Relaxed structures from a DFT study of the reaction WO2Cl2* → WO2Cl* + Cl* on Si-terminated tetragonal WSi2(112) precovered with 7.2 H per nm²

They can include metastable forms and reference structures, such as a clean host or a free molecule. Learned potentials proposed many of the starting structures, and made any amorphous part.

A slab (H9Si60W24), relaxed in rev-vdW-DF2 with the first 48 atoms held:
93
Lattice="12.8777 0 0 -3.2607 9.6582 0 0 0 25" pbc="T T F"
Si 3.079 3.092 6
Si 9.518 3.092 6
Si -0.154 6.311 6
Si 6.285 6.311 6
Si 3.051 9.531 6
Si 9.49 9.531 6
Si 5.51 2.3 6.67
Si 11.949 2.3 6.67
Si 2.276 5.519 6.67
Si 8.715 5.519 6.67
Si -0.957 8.739 6.67
Si 5.482 8.739 6.67
W 1.479 1.485 7.322
W 7.918 1.485 7.322
W 4.685 4.705 7.322
W 11.124 4.705 7.322
W 1.451 7.924 7.322
W 7.89 7.924 7.322
Si 3.887 0.671 7.973
Si 10.326 0.671 7.973
Si 0.654 3.89 7.973
Si 7.093 3.89 7.973
Si 3.86 7.109 7.973
Si 10.299 7.109 7.973
Si 3.085 3.098 8.643
Si 9.524 3.098 8.643
Si -0.148 6.317 8.643
Si 6.29 6.317 8.643
Si 3.057 9.537 8.643
Si 9.496 9.537 8.643
W 5.493 2.283 9.294
W 11.932 2.283 9.294
W 2.26 5.503 9.294
W 8.699 5.503 9.294
W -0.973 8.722 9.294
W 5.465 8.722 9.294
Si 1.462 1.468 9.946
Si 7.901 1.468 9.946
Si 4.668 4.688 9.946
Si 11.107 4.688 9.946
Si 1.435 7.907 9.946
Si 7.874 7.907 9.946
Si 3.893 0.676 10.616
Si 10.332 0.676 10.616
Si 0.66 3.896 10.616
Si 7.099 3.896 10.616
Si 3.866 7.115 10.616
Si 10.304 7.115 10.616
W 3.085 3.087 11.304
W 9.507 3.099 11.319
W -0.157 6.32 11.294
W 6.275 6.303 11.308
W 3.035 9.521 11.306
W 9.493 9.508 11.289
Si 5.5 2.285 11.885
Si 11.925 2.308 11.891
Si 2.266 5.518 11.873
Si 8.723 5.496 11.919
Si -0.974 8.738 11.889
Si 5.487 8.714 11.886
Si 1.464 1.435 12.739
Si 7.86 1.465 12.686
Si 4.667 4.691 12.747
Si 11.13 4.714 12.682
Si 7.866 7.925 12.739
Si 1.432 7.903 12.759
W 3.898 0.693 13.245
W 10.369 0.706 13.184
W 0.678 3.915 13.173
W 7.112 3.897 13.239
W 10.322 7.127 13.226
W 3.861 7.122 13.262
Si 9.412 2.982 13.906
Si 3.038 3.081 13.883
Si -0.156 6.246 13.877
Si 6.204 6.322 13.893
Si 9.514 9.454 13.904
Si 2.988 9.552 13.914
Si -0.571 2.101 14.365
Si 5.332 9.105 14.375
Si 5.388 2.52 14.515
Si 2.36 5.476 14.517
Si 8.459 5.856 14.512
Si -0.697 8.55 14.513
H 10.371 4.012 14.55
H 10.224 6.736 14.932
H 3.561 0.569 14.961
H 6.939 3.771 14.977
H 3.582 7.081 14.99
H 5.357 2.406 16.01
H 2.278 5.422 16.015
H 8.495 5.712 16.005
H -0.801 8.521 16.009
